Compound, Space group, Case, Method, Result
CsInO2 (cesium indium oxide), R-3m, in the unit cell of RbInO2, PBEsol, calculated minimum direct band gap 2.456 eV
CsK2Rb2F5 (cesium potassium rubidium fluoride), C2/m, -, r2SCAN+D3(BJ), mean electronic dielectric constant ε_∞ 2.066; orientationally averaged refractive index in the long-wavelength limit 1.438
SnSi3, P-4m2, -1.5% uniaxial strain along [100], r2SCAN, mean atomic volume 23 Å3/atom
MoCu2Ag, P4/mmm, -, MACE-MPA-0 (machine-learned potential), mean atomic volume 14 Å3/atom
MoP2 (molybdenum phosphide), Cmc21, biaxially strained by -2% in the (100) plane, PBEsol, electronic density of states near the Fermi level (within about 0.2 eV) 0.180 states/eV per atom; strain energy E_s 15.77 meV per atom; average in-plane stress (tensile positive) -8.917 GPa
HfCuNi intermetallic, I4mm, in the unit cell of HfPdNi, r2SCAN, calculated E_g 0.0 eV
SnGe3 (tin germanide), P3m1, "under uniaxial strain of -3% in the [11-20] direction, other dimensions fixed", PBEsol, electronic density of states near the Fermi level (within about 0.2 eV) 0.103 states/eV per atom; strain energy E_s 8.411 meV per atom; uniaxial normal stress (compression negative) -3.451 GPa
KAlSeTe, I212121, -, PET-MAD-S 1.6 (machine-learned potential), "Voigt–Reuss–Hill shear modulus 9.74 GPa; Hill Young's modulus E_H 25.80 GPa; VRH Poisson's ratio 0.324; speed of sound (longitudinal, polycrystalline) 3.293 km s⁻¹; polycrystalline transverse sound velocity 1.681 km s⁻¹; Debye temperature (elastic) 175.1 K"
CdMg3O4 (cadmium magnesium oxide), P-4m2, -, AM05, mean atomic volume 13 Å3/atom
RuPtGeSi, Pmc21, -, PBEsol, "electronic density of states near the Fermi level (within about 0.2 eV) 0.128 states/eV per atom; Voigt–Reuss–Hill shear modulus 92.41 GPa; Hill Young's modulus E_H 239.9 GPa; VRH Poisson's ratio 0.298; speed of sound (longitudinal, polycrystalline) 5.340 km s⁻¹; polycrystalline transverse sound velocity 2.864 km s⁻¹"
MgLa3O, Pm-3m, -, SG4, Voigt–Reuss–Hill shear modulus 34.82 GPa; Hill Young's modulus E_H 87.61 GPa; elastic constant C11 109.5 GPa; elastic constant C12 35.74 GPa; elastic constant C44 33.52 GPa; VRH Poisson's ratio 0.258
TaN2F4, P-1, -, rVV10, electronic density of states near the Fermi level (within about 0.2 eV) 0.683 states/eV per atom